Within r2SCAN+rVV10, Sn2TeSe (R3m) is found to have a volume of 29.6 A^3/atom. Within r2SCAN, Ti5Al4Si (P4/m) is found to have a volume of 15.6 A^3/atom. TmRh2Ge2 (I4/mmm) was studied in r2SCAN, where its volume equals 17.1 A^3/atom. Within r2SCAN, Na2Zn3O4 (C2/c, monoclinic) is found to have a volume of 12.2 A^3/atom. Within r2SCAN, Sc4Ir5Ga (P4/mmm, tetragonal) is found to have a volume of 16.0 A^3/atom. Ni2GaSb2 (P-3m1) was studied in r2SCAN, where its volume equals 20.4 A^3/atom. ZnPt2Ru3O12 (Cmm2, orthorhombic) was studied in r2SCAN, where its volume equals 10.7 A^3/atom. Within r2SCAN, CaSi2Se5 (Pbam, orthorhombic) is found to have a volume of 28.8 A^3/atom.